In the lab, SnZnP2 (chalcopyrite, I-42d) at ambient pressure shows a band gap of 1.45 eV. We ran GW (G₀W₀@HSE06) on SnZnP2 (P-4m2) (at 8 GPa) and found that its calculated smallest direct gap is 1.843 eV.
We ran DFT-LDA on PbZnS2 (Pmn21) (remark: doubtful: it relaxed to a cell whose proportions differ from the given one's by over 8%) and found that its calculated smallest direct gap is 1.578 eV.
When Cs2KRbPt2C4 (Cm) (-2% biaxial strain in the (010) plane) is calculated with HSE06 hybrid DFT, the calculated smallest direct gap is 1.714 eV, the energy relative to the unstrained cell is 11.76 meV/atom and the mean in-plane stress, positive in tension is -3.533 GPa.
As measured, unstrained In2O3 (bixbyite, Ia-3) has a band gap of 2.9 eV (direct). When bixbyite In2O3 (Ia-3) (+2.4% biaxial strain in the (001) plane, other dimensions held) is calculated with evGW0@PBEsol, the calculated smallest direct gap is 1.431 eV.